{"formula": "Mo3SnS6Se2", "sg": "P3m1", "xc": "LDA", "density of states within about 0.4 eV of the Fermi energy [states/eV per atom]": 0.088}
{"formula": "Zr2RhPt3Si4", "sg": "P-4m2", "xc": "HSE06", "density of states within about 0.4 eV of the Fermi energy [states/eV per atom]": 0.162}